Calculated properties

* Ag3Te (space group P63/mmc, no. 194), (10-10)-oriented surface, 10.7 Å slab: optB86b-vdW workfunction 4.73 eV
* Mg5Pd (space group P4/mmm, no. 123), (110)-oriented surface, 9.1 Å slab: SG4 (remark: doubtful: it includes the strain energy of another functional's geometry) surface energy 0.94 J/m^2
* Ba2AgO6I (space group R-3), Te substituting for I, 1 in 4: OFR2 (remark: doubtful) net spin magnetic moment per cell 0.011 μ_B, maximum spin magnetic moment on a single atom 0.002 μ_B
* Y5ScNi2Zn4 (space group C2/m, no. 12): HSE06 hybrid DFT calculated band gap 0.00 eV